Computed values

When Cd substituting for In in Ag7In (Fm-3m) (1 in 4) is calculated with r2SCAN, the lattice parameter a is 8.283 Å, the mean distance between the dopant and its 12 nearest neighbours is 2.919 Å and the change in cell volume per atom is -0.193 %. When a (10-10)-oriented NiAs-type niobium(II) sulfide surface (16.9 Å film) is calculated with HSE12s, the N(E) within ~0.2 eV of EF is 0.479 states/eV per atom. When a (001) film of Sc₂Zr₂N₃ (about 11 Å thick (on the ordered crystal's own axes), with Hf for the outermost Zr) is calculated with LDA, the N(E) within ~0.2 eV of EF is 0.539 states/eV per atom. We ran r2SCAN on a neutral F-site vacancy (VF) in cubic Cs₂CaMnF₆ (Fm-3m, No. 225) (30-atom cell) and found that its cell spin magnetic moment is 14 μ_B and its largest local spin magnetic moment μ_spin is 4.453 μ_B. When a neutral Sr-site vacancy (VSr) (site 1 of 2) in monoclinic Sr₃Mg₃Ga₈ (C2/m, No. 12) (28-atom cell) is calculated with HSE06, the N(E) within ~0.4 eV of EF is 0.265 states/eV per atom. When Li replacing Cu (LiCu) in hexagonal Ti₂TaCu₆ (P6/mmm, No. 191) (8.33% Li) is calculated with r2SCAN, the N(E) within ~0.4 eV of EF is 0.533 states/eV per atom. When the (001) surface of MgInBr3 (Pnma) (15.1 Å film) is calculated with LDA, the conduction band minimum below the vacuum level is 4.10 eV. When NbIr3 (R-3m) is calculated with HSE06, the C33 is 742.7 GPa, the C44 is 223.1 GPa, the Voigt-Reuss-Hill Poisson ratio ν_VRH is 0.221, the longitudinal sound speed in the polycrystalline material is 5.994 km/s, the transverse sound velocity vt of the polycrystalline aggregate is 3.586 km/s and the Debye temperature ΘD from the average sound velocity is 483.3 K. When a neutral U vacancy in UCu5 (F-43m) (24-atom cell, U-rich) is calculated with r2SCAN (remark: doubtful), the E_form is -0.92 eV. When Al replacing Sc (AlSc) in tetragonal ScSi₂TaO₈ (I-4, No. 82) (1 in 4) is calculated with DSH, the calculated max. energy gap near EF is 6.485 eV and the calculated gap between the highest occupied and lowest unoccupied levels is 6.485 eV. We ran PET-OMat-S (machine-learned potential) on neutral Rh on the La site (RhLa) in tetragonal CaLaRh₂ (P4/mmm, No. 123) (32-atom cell, from the pure elements) and found that its E_form is 2.79 eV. We ran r²SCAN+D3(BJ) on Pt3TeSe5 (R3) and found that its atomic volume is 21.5 Å³ per atom. When monoclinic Nb₄Se₃S₃ (Pm, No. 6) is calculated with LAK, the calculated bandgap energy is 0.00 eV. We ran MACE-MPA-0 (machine-learned potential) on tetragonal MgHf₄Zr₅ (P4/mmm, No. 123) and found that its Hill shear modulus is 30.25 GPa, its Young's modulus E in the Hill approximation is 80.42 GPa, its C11 is 140.5 GPa, its C12 is 36.63 GPa, its C13 is 67.97 GPa and its C33 is 86.75 GPa. We ran PET-OMat-S (machine-learned potential) on neutral Ni on the Zn site (NiZn) (next to 1 Ni, 2 Y and 9 Zn) in triclinic YNiZn₁₁ (P-1, No. 2) (26-atom cell, from the pure elements) and found that its E_form is -0.24 eV. When monoclinic MgCu₉Sn₂ (C2/m, No. 12) is calculated with HSE03, the N(E) within ~0.4 eV of EF is 0.277 states/eV per atom. When the (001) surface of MnAlSi (P4/nmm) (17.1 Å film) is calculated with HSE06, the magnetic moment is 1.05 μB per atom. When neutral O in an interstitial position (Oᵢ) in tetragonal BaNbAs (P4/nmm, No. 129) (24-atom cell) is calculated with MS-PBEl, the N(E) within ~0.4 eV of EF is 0.401 states/eV per atom. We ran PBEsol on orthorhombic Y₂PdGe (Amm2, No. 38) and found that its N(E) within ~0.2 eV of EF is 0.523 states/eV per atom, its mean Fermi speed is 3.257 10⁵ m/s, its Hill shear modulus is 38.02 GPa, its Young's modulus E in the Hill approximation is 99.68 GPa, its Voigt-Reuss-Hill Poisson ratio ν_VRH is 0.311 and its longitudinal sound speed in the polycrystalline material is 4.547 km/s. We ran r²SCAN+rVV10 on a (001)-oriented monoclinic CoI₂O₆ surface (P2₁, No. 4) (9.3 Å film) and found that its largest local spin magnetic moment μ_spin is 2.617 μ_B. When a (11-20)-oriented trigonal Mg₂NiO₃ surface (P-3m1, No. 164) (4.5 Å film) is calculated with PBEsol, the conduction band minimum below the vacuum level is 3.51 eV. We ran HISS on a sheet of monoclinic Hf₅S₈Se₂ (C2/m, No. 12) (2 layers) and found that its ionization energy is 7.08 eV. When a neutral Nb vacancy (next to 12 Mn and 4 Nb) in Nb3Mn8Si (P3m1) (36-atom cell) is calculated with r2SCAN (remark: doubtful), the N(E) within ~0.4 eV of EF is 0.927 states/eV per atom, the DOS spin polarization near EF is -12.16 %, the cell spin magnetic moment is 22.16 μ_B and the largest local spin magnetic moment μ_spin is 2.851 μ_B. We ran LDA on monoclinic Ge₃Sb₂SeTe₅ (Cm, No. 8) (remark: doubtful) and found that its N(E) within ~0.4 eV of EF is 0.271 states/eV per atom. We ran MACE-MPA-0 (machine-learned potential) on N substituting for C in CsC2O2 (C2/m) (1 in 16) and found that its energy of substitution is 1.27 eV. When a neutral Ba-site vacancy (VBa) (next to 4 Ga and 8 Pt) in orthorhombic Ba₂Pt₃Ga (Pmm2, No. 25) (24-atom cell, from the pure elements) is calculated with HSE06 (remark: doubtful: it includes the strain energy of another functional's geometry), the E_form is 3.60 eV. We ran PBEsol on the (001) surface of V6W5Mo (Immm) (6.4 Å film) and found that its E_vac − EF is 4.91 eV. When a neutral Sn self-interstitial (Snᵢ) in tetragonal SrMnSn (P4/nmm, No. 129) (24-atom cell, from the pure elements) is calculated with HSE06 (remark: doubtful: it includes the strain energy of another functional's geometry), the E_form is 2.83 eV. When a (010)-oriented monoclinic GaAlBAs₃ surface (Cm, No. 8) (7.5 Å film) is calculated with PBEsol, the surface energy is 0.74 J m⁻². We ran HSE06 on rhombohedral Zr₂Al₂Si₂C₅ (R-3m, No. 166) and found that its N(E) within ~0.4 eV of EF is 0.104 states/eV per atom. When Zn replacing Al (ZnAl) in cubic Co₃Al₃Si₄ (Im-3m, No. 229) (1 in 12) is calculated with r2SCAN, the lattice parameter a is 8.038 Å, the mean distance between the dopant and its 4 nearest neighbours is 2.440 Å and the change in cell volume per atom is 0.038 %. When a neutral Sn-on-Si antisite (next to 4 Ge) in SnSi7C2Ge6 (Imm2) (32-atom cell) is calculated with r2SCAN, the N(E) within ~0.4 eV of EF is 0.176 states/eV per atom.